BaPbHgO2Br2(010) slab (space group Cm, monoclinic), 10.3 Å thick film / DFT-PBEsol / CBM depth below vacuum: 2.5 eV
Sr2Cu2ZnO2Se2(100) slab (space group I4/mmm, tetragonal), 4.0 Å thick film / DFT-r2SCAN / CBM depth below vacuum: 2.7 eV
ordered AlP0.4As0.6(100) slab (space group C2, monoclinic), 8.8 Å thick film / DFT (LDA) / CBM depth below vacuum: 4.6 eV
ordered Mg0.5Cd0.25Hg0.25Se(11-20) slab (space group P3m1, trigonal), 4.3 Å thick film / DFT-PBEsol / CBM depth below vacuum: 3.7 eV
scheelite-type erbium vanadate(001) slab, 5.5 Å thick film / DFT-r2SCAN / CBM depth below vacuum: 4.8 eV
ordered Cd0.5Zn0.5Te(110) slab (space group Pmc2_1, orthorhombic), 7.7 Å thick film / DFT-r2SCAN / CBM depth below vacuum: 3.5 eV
ordered Mg0.5Zn0.5SiO3(001) slab (space group C2/c, monoclinic), 9.9 Å thick film / N12 / CBM depth below vacuum: 3.7 eV
Ca2PtO4(100) slab (space group Pbam, orthorhombic), 11.4 Å thick film / DFT-PBEsol / CBM depth below vacuum: 3.7 eV
strontium lanthanum gallate(100) slab (space group I4mm, tetragonal), 3.8 Å thick film / r²SCAN+D3(BJ)-ATM / CBM depth below vacuum: 1.4 eV
Cs2CaCdI6(10-10) slab (space group P-3m1, trigonal), 21.4 Å thick film / DFT (LDA) / CBM depth below vacuum: 3.4 eV
ZrTeS4, neutral Zr-on-Te antisite in a sheet, 36-atom cell / DFT-r2SCAN / CBM depth below vacuum: 4.8 eV
Rb2RuCl5Br(100) slab (space group I4mm, tetragonal), 10.6 Å thick film / HSEsol / CBM depth below vacuum: 5.6 eV